{"compound": "gallium(III) phosphide", "system": "complex of magnesium replacing gallium and sulfur replacing phosphorus, charge 0, atom: P with 3 Ga at 2.32 to 2.34 Å and 1 Mg at 2.45 Å, 2.5 Å from the defect", "method": "PBEsol ΔSCF on r2SCAN geometries", "remark": "such values missed their lab check, which had only other elements; one k-point can split like atoms by about 0.3 eV", "ΔBE(P 2p) vs. defect-free bulk [eV]": -0.50}